With DD-PBE0 on HSE06 geometries, we obtain for Mn on Ga's site next to interstitial Be in wurtzite GaN (P63mc) (charge +2, spin 2, about Cs symmetry, nucleus: Ga with 4 N at 1.93 to 1.97 Å, 3.2 Å from the atom with the most spin, mean of 2 alike) (remark: the isotropic part lacks core polarization) an isotropic hf interaction constant a of ⁶⁹Ga of 17.6 MHz and a ⁶⁹Ga anisotropic hyperfine parameter b (A∥ = a + 2b) of 1.27 MHz.

Calculations on the Cl–vacancy complex in silver (Fm-3m, no. 225) (Cl coordinated by 12 Ag, vacancy formation energy included, Cl from HCl releasing H2) with r2SCAN (remark: not checked against measurements) yield an E_sol (no ZPE) of 0.95 eV and a solution energy E_sol including zero-point energy of 0.92 eV.

Calculations on the gas-phase protolysis CrO2Cl2 + CH3CH(CH3)OH → CrO2(CH3CH(CH3)O)Cl + HCl with PW6B95-D3(BJ)//ωB97X-D3(BJ) (remark: the same calculation in ωB97M-V missed its lab check on transition metals' reaction enthalpies) yield a ΔH of reaction at 298 K of -12.2 kJ/mol.

With r2SCAN, we obtain for one impact of a neutral 25 eV Ar atom on dimerized Si0.5Ge0.5(100) (2×1) with one H adsorbed on every dimer atom (normal incidence, impact parameter 0.67 Å to H (1.4 Å above the top) and 1.18 Å to Ge (at the top), slab at 0 K) (remark: not checked against measurements; a longer run might end differently; one trajectory, not a mean) an energy of the relaxed slab containing the Ar, plus the ejecta at rest, minus that of the untouched slab and the free projectile of 9.26 eV.